First-principles data

Task: estimate the r²SCAN result for CdY₂La (Pmm2).
Answer: B0 40 GPa

Task: estimate the GGA-PBEsol result for Cd₂KCsAsP (C2/m).
Answer: B0 30 GPa